Computed values

diamond cubic silicon, Nb$_{\mathrm{i}}$ center, charge 0, spin 1/2, about C3v symmetry, nucleus: Si with 4 Si at 2.35 to 2.48 Å and 1 Nb at 2.74 Å, 2.74 Å from the atom with the most spin, mean of 3 alike by DD-PBE0 on HSE06 geometries (remark: sensitive to the k-mesh) => spin density integrated over the atom's Voronoi cell 0.069 electrons